First-principles data

r2SCAN run on InSc2YN (P4/mmm) finished: resistivity from phonons at 300 K (in the basal plane) = 25.46 μΩ cm, resistivity from phonons at 300 K (along c) = 25.53 μΩ cm, electron-phonon coupling constant λ = 0.195, electrons' mean free path at 300 K = 8.679 nm